Computed values

- a-SnO2:H_i, E_F at CBM, ½H2 as reference state, 156-atom structure no. 1: r2SCAN meta-GGA (remark: a learned potential made the glass; not checked against measurements) formation energy at the most stable site (charge +1) -1.96 eV, formation energy at the most stable site (charge -1, counting only the hydride at -1) 1.07 eV
- amorphous SiN:H network in which H makes up 20% of the atoms (Si44N62H26 cell), one N2 molecule, at one cell's bottleneck, in a ring of 10 Si and 10 N atoms, centred 1.68 Å from the nearest atom of the undisturbed glass, closest contact N to H 2.06 Å: r2SCAN+rVV10 (remark: the glass is a bond-switching model; for the intact gas, which may also react with the glass) length of the hop over the barrier 4.0 Å, largest net move of an atom of the glass in the hop over the barrier 0.6 Å, barrier of that single hop from its shallower side (at coarser settings) 0.04 eV, barrier of that single hop from its deeper side (at coarser settings) 1.59 eV
- 4H-SiC, complex of a C-on-Si antisite defect and the Si vacancy, hexagonal and quasi-cubic Si sites, net spin 2 μB at charge 0 and 3 μB at charge -1, metastable configuration at charge 0: HSE06 hybrid DFT (remark: may be a broken-symmetry spin state; the spin is unsure; such values missed their lab check) relaxation energy (charge 0, from the geometry of charge -1) 0.24 eV, Huang Rhys factor (charge 0, from the geometry of charge -1) 3.5, effective phonon energy (charge 0, along the 0/-1 configuration coordinate) 55 meV, relaxation energy (charge -1, from the geometry of charge 0) 0.23 eV, Huang Rhys factor (charge -1, from the geometry of charge 0) 3.4, effective phonon energy (charge -1, along the 0/-1 configuration coordinate) 54 meV
- hydroxylated MgO(111), with 13.1 bridging OH per nm², band of the C-H stretch of CH3 bonded to N (mixed with the antisymmetric C-H stretch of CH3 bonded to N; the 2nd highest in wavenumber of 3 such; 5 modes per cell) at the reacting site after the step O-H* + Hf(NMe2)4 → O-Hf(NMe2)3* + HNMe2, in-plane cell area of 0.9 nm²: rev-vdW-DF2 (remark: the product may have lower forms) mean length of the stretching bonds 1.113 Å
- reaction CH3NC* → CH3N* + C* on Sc/Si-terminated ScSi(010) (axes c < a < b): r2SCAN+rVV10//rev-vdW-DF2 (remark: the same calculation in rev-vdW-DF2 missed its lab check) activation barrier from the adsorbed reactant 1.25 eV
- amorphous In-Ga-O with In:Ga = 2:1, metal with a share of the trapped electrons at interstitial H (charge -1; with two electrons trapped on metals): r2SCAN meta-GGA (remark: such values missed their lab check, which had only other elements; a learned potential made the glass; some sites may ionize in a larger cell; some sites aren't minima in HSE06; some sites include a lasting rearrangement of the glass; most sites are probably less stable than at charge +1) size of the quadrupole coupling C_Q of ¹¹⁵In (mean over the 12 sites where it's bonded to 5 O) 233 MHz
- LaAlO3 glass, reaction Al-O + H2O → Al-OH + H-O of one molecule with one Al-O bond, single representative site, bond length 1.73 Å, nearest neighbors 4 O for the attacked Al and 2 Al and 2 La for the leaving O, whose other bonds lie at 84°, 118° and 131° to the breaking bond: transition-state theory on r2SCAN+rVV10 (remark: not checked against measurements; a learned potential made the glass; other bonds change too; the search is unsure in glasses with a metal; includes the molecule's move from another atom, where it may react more easily; the attacked bond doesn't fully break; no tunnelling or back reaction) log10 of the rate constant in s⁻¹ (once the molecule is beside the bond, 400 °C) 2.1, log10 of the rate constant in s⁻¹ (once the molecule is beside the bond, 900 °C) 6.9
- GaN, complex of As on the N site and B on the Ga site, charge +1, spin 1/2, about Cs symmetry, nucleus: Ga with 4 N at 1.93 to 2.01 Å, 4.77 Å from the atom with the most spin, mean of 2 alike: r2SCAN on HSE06 geometries (remark: the isotropic part lacks core polarization; in a test radical the isotropic part was over 25% off the all-electron value) isotropic ⁶⁹Ga hyperfine coupling a 12.6 MHz, axial ⁶⁹Ga hyperfine coupling b (A∥ = a + 2b) 7.23 MHz
- amorphous In-Ga-Zn-O (In:Ga:Zn = 1:3:2), O atom (bonded to 2 In and 2 Zn; 3.76 Å from the defect) at interstitial H (charge -1; as a hydroxyl; nearest metals Zn at 2.6 Å, Zn at 2.7 Å, Ga at 2.7 Å, In at 2.8 Å and Ga at 2.9 Å): r2SCAN meta-GGA (remark: such values missed their lab check; a learned potential made the glass; metals trap two of the electrons, and in HSE06 such forms are almost never as stable as charge +1) quadrupole coupling C_Q of ¹⁷O -1.61 MHz, field-gradient asymmetry η 0.84
- wurtzite ZnS with Ca on 41.7% of the cation sites, stress-free, one quasi-random Zn28Ca20S48 cell, single domain: GGA-PBEsol (remark: not checked against measurements; uncertain, as one strain is very soft) piezoelectric constant d33 45.4 pm/V, piezoelectric constant d31 -20.4 pm/V, piezoelectric constant d15 -5.6 pm/V
- zinc-blende GeSi (space group F-43m), Pb on the Ge site, ordered model, charge q = 0: r2SCAN + T-matrix (remark: not checked against measurements; the real, disordered material conducts heat much less well) lowest resonant phonon-scattering frequency (sharp or broad, from the scattering phase shifts) 1.9 THz
- Ge–Ge bond scission in Ge(OH)3-GeH3 (Ge cluster model) by aqueous HF2⁻ in the presence of NH4⁺, 1 M pre-complexed etchant, +3 explicit H2O, associative route: ωB97M-V/SMD//B3LYP-D4 (remark: this method missed its lab check) electronic energy of the reactant complex relative to the separated reactants -45.1 kJ/mol, electronic energy of the first transition state relative to the separated reactants (Ge-F forms and H transfer) -13.7 kJ/mol, electronic energy of the first intermediate relative to the separated reactants (adduct) -32.4 kJ/mol, electronic energy of the second transition state relative to the separated reactants (Ge-Ge breaks) 84.7 kJ/mol, electronic energy of the second intermediate relative to the separated reactants (with the bond broken and a new group on the center) 78.8 kJ/mol, electronic energy of the third transition state relative to the separated reactants (H transfer) 98.2 kJ/mol